CsNa₅Bi₂ in P3m1, trigonal, (11-20) face, 5.4 Å thick | hybrid DFT (HSE06) | theoretical energy gap: 0.5 eV